formula, symmetry, system, method, remark, result
Ru(0001) with one hcp-bound O atom per four top-layer Ru atoms (2×2 periodicity), -, "N atom (bonded to 2 H and C, and to Ru of the surface) of intact adsorbed (3-aminopropyl)triethoxysilane, coverage 0.57 per nm²", r2SCAN on r2SCAN+rVV10 geometries, -, "atoms-in-molecules (AIM) charge on N in the ground state -1.15 e; Bader charge on N in the core-hole state, including the charge of the hole -1.23 e; increase in the adsorbate's Bader electron population with the core hole (an overestimate of the charge transfer) 0.41"
ZB InP, -, "P_In-O_P complex, charge +3, C3v symmetry, local vibrational mode: the 3rd highest of 5 found about its light atoms", DFT-r2SCAN, may lie within the host's longitudinal optical band, maximum single-atom fractional contribution to the kinetic energy of the mode among the 3 phosphorus atoms 2.28 Å from the defect's phosphorus atom 0.21; fraction of the mode's kinetic energy on one P atom 2.28 Å from the defect P (2nd largest among 3 such atoms) 0.21; mode kinetic energy fraction on the 3rd largest contributor of the 3 P neighbours 2.28 Å from the defect's P 0.21; KE(defect P)/KE(mode) 0.16; KE(defect O)/KE(mode) 0.09
Mo, Im3̄m, substitutional Cr on the Mo site at the maximum of the generalized stacking fault energy (GSFE) curve for 1/2[111̄] slip on the (112) plane, DFT-r2SCAN, not checked against measurements; the guest's magnetic state differs between sites, segregation energy at the site closest to the fault plane (negative = bound) -0.175 eV
H interstitial near the HfO₂–Si(001) interface, -, "0.6 Å into the amorphous HfO2 from interface 2, the lower (001) face of Si against HfO2, bonded to 1 O at charge +1, bonded to 1 Si at charge -1", DFT-HSE06, one site in one model; one charge is only metastable; this method missed its lab check; includes rebonding, "1D configuration coordinate offset ΔQ, charge states +1/0 6.7 amu^½ Å"